Simulation summary

We ran HSE on Sn$_{3}$Au$_{4}$Sc$_{4}$Ge (#215) (remark: doubtful: it includes the strain energy of another functional's geometry) and found that its excess enthalpy over a mechanical mixture of F-43m ScAuSn and F-43m ScAuGe is 10.83 meV per atom.